With rVV10, we obtain for a magnesium-for-tantalum substitution (site 3 of 3) in 4Ha-TaSe<sub>2</sub> (1 in 16) a density of electronic states g(E) within roughly 0.4 eV on either side of the Fermi level of 0.653 states/eV per atom.
With BEEF-vdW, we obtain for MgNiSi (space group I4/mmm, No. 139) a density of electronic states g(E) within roughly 0.4 eV on either side of the Fermi level of 0.497 states/eV per atom.
With OFR2, we obtain for Ta<sub>4</sub>Co<sub>3</sub> (space group P6/mmm, No. 191) a density of electronic states g(E) within roughly 0.4 eV on either side of the Fermi level of 1.063 states/eV per atom.
Calculations on Ta substituting for V in Hf2VN3 (space group P-3m1) (1 in 4) with r²SCAN+SOC (remark: doubtful) yield a density of electronic states g(E) within roughly 0.4 eV on either side of the Fermi level of 0.438 states/eV per atom.
Calculations on a neutral arsenic-site vacancy in Sc<sub>8</sub>As<sub>3</sub>Te<sub>4</sub>S (space group R-3m, No. 166) (32-atom cell) with DFT-PBEsol yield a density of electronic states g(E) within roughly 0.4 eV on either side of the Fermi level of 0.522 states/eV per atom.
Calculations on a neutral O interstitial in CaCuAs (space group P-6m2) (24-atom cell) with HSEsol yield a density of electronic states g(E) within roughly 0.4 eV on either side of the Fermi level of 0.182 states/eV per atom.
Calculations on MgZrAuAg (space group F-43m, No. 216) with r²SCAN+SOC yield a density of electronic states g(E) within roughly 0.4 eV on either side of the Fermi level of 0.456 states/eV per atom.
With GAM, we obtain for a titanium-for-neptunium substitution in NpSi<sub>3</sub> (space group P4/mmm, No. 123) (1 in 8) a density of electronic states g(E) within roughly 0.4 eV on either side of the Fermi level of 0.993 states/eV per atom, a spin polarization ratio near the Fermi energy of 10.29 %, a total magnetic moment per cell of 3.442 μB and a maximum local spin moment of 3.097 μB.
With r²SCAN+SOC, we obtain for an indium-for-zinc substitution (site 2 of 2) in Hf<sub>2</sub>Zn<sub>3</sub>Ga (space group Fmmm, No. 69) (1 in 18) a density of electronic states g(E) within roughly 0.4 eV on either side of the Fermi level of 0.377 states/eV per atom.
Calculations on a neutral carbon-on-silicon antisite defect (site 2 of 6) in SnSi<sub>6</sub>C (space group P3m1, No. 156) (32-atom cell) with v2-sregTM (remark: doubtful: the k-mesh, or the interpolation on it, may be too coarse) yield a density of electronic states g(E) within roughly 0.4 eV on either side of the Fermi level of 0.168 states/eV per atom.
Calculations on a neutral P-on-Pd antisite in BaPdCu5P2 (space group P4/mmm) (36-atom cell) with DFT (r2SCAN) yield a density of electronic states g(E) within roughly 0.4 eV on either side of the Fermi level of 0.366 states/eV per atom.
Calculations on a calcium-for-strontium substitution in SrNiCuGa (space group R3m, No. 160) (1 in 8) with hybrid DFT (HSE06) yield a density of electronic states g(E) within roughly 0.4 eV on either side of the Fermi level of 0.406 states/eV per atom.
Calculations on Ir substituting for Cr in L12 CrPt3 (space group Pm-3m) (1 in 8) with r²SCAN-L (remark: doubtful) yield a density of electronic states g(E) within roughly 0.4 eV on either side of the Fermi level of 1.179 states/eV per atom, a spin polarization ratio near the Fermi energy of 39.55 %, a total magnetic moment per cell of 18.77 μB and a maximum local spin moment of 2.967 μB.
With MS-PBEl, we obtain for a manganese-for-molybdenum substitution in Ti<sub>2</sub>MoPd (space group P4/mmm, No. 123) (1 in 8) a density of electronic states g(E) within roughly 0.4 eV on either side of the Fermi level of 0.703 states/eV per atom.
Calculations on a calcium-for-strontium substitution in SrPdSb (space group I4<sub>1</sub>md, No. 109) (1 in 10) with hybrid DFT (HSE06) yield a density of electronic states g(E) within roughly 0.4 eV on either side of the Fermi level of 0.355 states/eV per atom.
With DFT (LDA), we obtain for L12 FePd<sub>3</sub> (space group Pm-3m, No. 221) a density of electronic states g(E) within roughly 0.4 eV on either side of the Fermi level of 1.048 states/eV per atom, a spin polarization ratio near the Fermi energy of -54.51 % and a maximum local spin moment of 3.252 μB. In experiments on it, the ordered moment is 3 μB (for Fe, atomically ordered, neutron diffraction).
Calculations on a zinc-for-silver substitution (next to 12 Ag) in RhAg<sub>7</sub> (space group Fm-3m, No. 225) (14.3% Zn) with DFT (LDA) yield a density of electronic states g(E) within roughly 0.4 eV on either side of the Fermi level of 0.429 states/eV per atom.
Calculations on a germanium-for-gallium substitution in Mg<sub>2</sub>PtGaO<sub>6</sub> (space group R3, No. 146) (1 in 4) with rev-vdW-DF2 yield a density of electronic states g(E) within roughly 0.4 eV on either side of the Fermi level of 0.395 states/eV per atom.
Calculations on a neutral arsenic interstitial in ordered Ca<sub>4</sub>As<sub>2.5</sub>P<sub>0.5</sub> (space group I-4, No. 82) (28-atom cell) with N12-SX yield a density of electronic states g(E) within roughly 0.4 eV on either side of the Fermi level of 0.142 states/eV per atom.
Calculations on La substituting for W (12-fold site) in W (space group Pm-3n) (3.12% La) with MGGAC yield a density of electronic states g(E) within roughly 0.4 eV on either side of the Fermi level of 0.515 states/eV per atom.
Calculations on Hf<sub>4</sub>BN<sub>3</sub> (space group Pm-3m, No. 221) with DFT-PBEsol yield a density of electronic states g(E) within roughly 0.4 eV on either side of the Fermi level of 0.273 states/eV per atom.
With DFT (r2SCAN), we obtain for ZrCuGe (space group I4/mmm, No. 139) a density of electronic states g(E) within roughly 0.4 eV on either side of the Fermi level of 0.314 states/eV per atom.
With r²SCAN+SOC, we obtain for an arsenic-for-antimony substitution in Zr<sub>5</sub>TaSb<sub>2</sub> (space group C2/c, No. 15) (1 in 8) a density of electronic states g(E) within roughly 0.4 eV on either side of the Fermi level of 0.761 states/eV per atom.
Calculations on a neutral tungsten-site vacancy in Nb<sub>6</sub>WRh (space group I4/mmm, No. 139) (32-atom cell) with r²SCAN+SOC yield a density of electronic states g(E) within roughly 0.4 eV on either side of the Fermi level of 0.828 states/eV per atom.
Calculations on a neutral selenium interstitial in Sc<sub>6</sub>Te<sub>2</sub>Se (space group C2/m, No. 12) (27-atom cell) with DFT (r2SCAN) yield a density of electronic states g(E) within roughly 0.4 eV on either side of the Fermi level of 0.721 states/eV per atom.
With DFT (r2SCAN), we obtain for a manganese-for-cobalt substitution (4-fold site) in MgCo<sub>6</sub>AsP<sub>3</sub> (space group P-6m2, No. 187) (1 in 18) a density of electronic states g(E) within roughly 0.4 eV on either side of the Fermi level of 0.602 states/eV per atom.
With HSE06+D3(BJ), we obtain for Ta<sub>2</sub>CS<sub>2</sub> (space group C2/m, No. 12) a density of electronic states g(E) within roughly 0.4 eV on either side of the Fermi level of 0.202 states/eV per atom.
With WC, we obtain for Mg<sub>14</sub>YSn (space group P-6m2, No. 187) a density of electronic states g(E) within roughly 0.4 eV on either side of the Fermi level of 0.523 states/eV per atom.
Calculations on a neutral hafnium-site vacancy in ordered Hf<sub>0.5</sub>Ti<sub>0.5</sub>Rh<sub>3</sub> (space group P4/mmm, No. 123) (32-atom cell) with DFT-PBEsol yield a density of electronic states g(E) within roughly 0.4 eV on either side of the Fermi level of 0.982 states/eV per atom.
Calculations on Co<sub>2</sub>Ni<sub>3</sub>Pd<sub>3</sub> (space group P2/m, No. 10) with DFT (r2SCAN) yield a density of electronic states g(E) within roughly 0.4 eV on either side of the Fermi level of 1.003 states/eV per atom, a spin polarization ratio near the Fermi energy of -70.76 % and a maximum local spin moment of 2.035 μB.
With DFT (r2SCAN), we obtain for Fe2P-type Co<sub>2</sub>P a density of electronic states g(E) within roughly 0.4 eV on either side of the Fermi level of 0.838 states/eV per atom, a spin polarization ratio near the Fermi energy of -71.45 % and a maximum local spin moment of 1.067 μB.
Calculations on Sb substituting for Ir in B2 IrAl (space group Pm-3m) (1 in 16) with DFT (r2SCAN) yield a density of electronic states g(E) within roughly 0.4 eV on either side of the Fermi level of 0.330 states/eV per atom.